Within r2SCAN, a neutral missing Pd atom (6-fold site) in Pd$_7$InSb$_2$As$_2$ (No. 12) (periodic cell with 48 atoms) is found to have a N(E) within ~0.4 eV of E$_F$ of 0.333 states/eV per atom.
Within PBEsol, a Bi-on-vanadium substitution (site 2 of 3) in vanadium tin oxide V$_3$SnO$_8$ (No. 3) (site fraction 1/6) is found to have a N(E) within ~0.4 eV of E$_F$ of 0.394 states/eV per atom, an electron spin polarization in an energy window around E$_F$ of 72.71 %, a total spin moment m$_s$ of the cell of 3.999 Bohr magnetons and a maximum local spin moment of 1.149 Bohr magnetons.
Within BEEF-vdW, the palladium selenide Pd$_3$Se$_4$ (No. 141) is found to have a N(E) within ~0.4 eV of E$_F$ of 0.564 states/eV per atom.
Within LDA, intermetallic VOs (No. 221) is found to have a N(E) within ~0.4 eV of E$_F$ of 1.239 states/eV per atom.
Within HISS, S substituting for O (4-fold site) in PbO2 (Pnma) (6.25% S) (remark: doubtful: the average over energy may be far from the value at the Fermi level itself, and can even change the other way) is found to have a N(E) within ~0.4 eV of E$_F$ of 0.024 states/eV per atom.
Within r²SCAN+D3(BJ)-ATM, Ag substituting for Pt (site 1 of 4) in Pt2Cu (P3m1) (1 in 24) is found to have a N(E) within ~0.4 eV of E$_F$ of 0.741 states/eV per atom.
Within r²SCAN+rVV10, a N-on-S substitution (4-fold site) in tin sulfide SnS (No. 38) (site fraction 1/12) is found to have a N(E) within ~0.4 eV of E$_F$ of 0.171 states/eV per atom.
Nb substituting for Al in Ti3AlC (Pm-3m) (25% Nb) was studied in WC, where its N(E) within ~0.4 eV of E$_F$ equals 0.789 states/eV per atom.